According to a mean-field microkinetic model on optB88-vdW//rev-vdW-DF2 (worse than guessing on published processes), thermal ALD Cu on Cu(111), pulse sequence [CuCl]3 → Zn(C₂H₅)₂ (doses: 10 Pa for 2 s then 100 Pa for 10 s, with 5 s purges) (remark: this model missed its lab check; the window may not be saturated; growth may be false or begin too cold, as the functionals may put it too far downhill) has an ALD window start temperature (temperature scan 50 to 400 °C) of 50 °C and an atomic layer deposition window, upper temperature (scanned 50–400 °C) of 400 °C.

According to a mean-field microkinetic model on rev-vdW-DF2 (worse than guessing on published processes), thermal ALD of Ru on Ru(10-11) from Ru(cymene)(chd), then O3, then H2 (doses: 10 Pa for 2 s then 100 Pa for 10 s then 100 Pa for 10 s, with 5 s purges, chd: 1,3-cyclohexadiene, cymene: p-cymene) (remark: this model missed its lab check; the model has no sink for the precursor's carbon, so any that stays limits growth; saturation is unsure, as dense layers rebuild the surface; the precursor may go on decomposing, so the real window may end far lower; the film may be impure; the window has gaps) has an ALD window start temperature (temperature scan 50 to 400 °C) of 75 °C.

According to a mean-field microkinetic model on RPBE//rev-vdW-DF2 (worse than guessing on published processes), thermal ALD of RhSi on Si-terminated MnP-type RhSi(011) (axes b < a < c) from Rh(CH2CHCH2)3, then SiH4, then H2 (doses: 10 Pa for 2 s then 100 Pa for 10 s then 100 Pa for 10 s, with 5 s purges) (remark: this model missed its lab check; depends on steps whose barriers are unknown; growth from the precursor alone may be false; the precursor already loosens a ligand as it lands; the model has no sink for the precursor's carbon, so any that stays limits growth; near this end, the deposit may be partly another silicide or the metal) has an ALD window start temperature (temperature scan 50 to 400 °C) of 125 °C.

According to a mean-field microkinetic model on optB88-vdW//rev-vdW-DF2 (worse than guessing on published processes), thermal Ni ALD on Ni(111) using Ni(Me-amd)2 followed by H₂ (doses: 10 Pa for 2 s then 100 Pa for 10 s, with 5 s purges, Me-amd: N,N'-dimethylacetamidinate) (remark: this model missed its lab check; the model has no sink for the precursor's carbon, so any that stays limits growth) has an ALD window start temperature (temperature scan 50 to 400 °C) of 300 °C.

At the level of a mean-field microkinetic model on rev-vdW-DF2 (worse than guessing on published processes), thermal ALD of iridium on Ir(100) from cyclopentadienylbis(ethylene)iridium(I) with consecutive O₂ and H₂ pulses (doses: 10 Pa for 2 s then 100 Pa for 10 s then 100 Pa for 10 s, with 5 s purges) (remark: this model missed its lab check; the model has no sink for the precursor's carbon, so any that stays limits growth; the precursor may go on decomposing, so the real window may end far lower; the film may be impure) shows an ALD window start temperature (temperature scan 50 to 400 °C) of 75 °C.